Computed values

We ran rev-vdW-DF2//r²SCAN+rVV10 on the reaction OH* → O* + H* (ligand's decomposition on a metal; following H2O → OH* + H) on uncovered Ta(110) surface (surface supercell of 1.23 nm²) (remark: not checked against measurements) and found that its energy change of the reaction is -1.49 eV.
We ran LAK on r²SCAN geometries on an O atom (bonded to 2 Ga and 1 Zn; 3.81 Å from the defect) (the lower in coupling of 2 such) at an O vacancy with one H 3.8 Å away (charge -1; as H on metal; the missing O was bonded to 3 Ga; the metals nearest to the vacant site are Ga at 1.4 Å, In at 2.1 Å, Zn at 2.4 Å, Ga at 3.3 Å and Ga at 3.4 Å) in a-InGaZnO (In:Ga:Zn = 1:3:2) (remark: such values missed their lab check; a learned potential made the glass; metals trap two of the electrons, and in HSE06 such forms are almost never as stable as charge +1) and found that its oxygen-17 quadrupolar coupling C_Q is -5.95 MHz.
We ran rev-vdW-DF2//r²SCAN+rVV10 on the reaction H2O(g) → OH* + H* (dissociative adsorption) at the two atoms of one dimer (bare Si and bare Si) on 3C-SiC(001)-2×1 with H on all other surface sites (surface supercell of 1.52 nm²) (remark: not checked against measurements) and found that its adsorption energy before reaction (negative if bound) is -1.10 eV and its reaction energy ΔE, separated reactants → product is -3.60 eV.
We ran harmonic transition-state theory on RPBE//rev-vdW-DF2 on the reaction Al(acac)(CH3)2* → Al(CH3)2* + acac* on Ni(111) (acac: acetylacetonate) (remark: a pose with a barely broken bond is lower; DFT didn't follow the whole path; the reactant is unbound in this method, so this means little) and found that its log₁₀ of the forward rate constant kf (s⁻¹) at 200 °C is 5.0, its log₁₀ of the forward rate constant kf (s⁻¹) at 300 °C is 6.5 and its log₁₀ of the forward rate constant kf (s⁻¹) at 400 °C is 7.6.